Computed values

formula & system & functional & remark & overall reaction energy, normalized per atom removed [eV] \\
\hline
HfF$_{4}$($\bar{1}$11) & reaction Hf* + 4 F* + 4 SiH4(g) → Hf vacancy + HfH4(g) + 4 SiH3F(g) at a top Hf atom (originally bonded to 6 F), 1.78 nm² cell & r2SCAN+rVV10 & this method missed its lab check on which materials etch & 7.96 \\
α-PdCl$_{2}$ (110) surface & reaction Pd* + 2 Cl* + 2 Hhfac(g) → Pd vacancy + Pd(hfac)2(g) + 2 HCl(g) at a top Pd atom (originally bonded to 4 Cl), 1.55 nm² cell & HSE06-D3(BJ)//r2SCAN+rVV10 & r2SCAN+rVV10 missed its lab check on which materials etch & 4.24 \\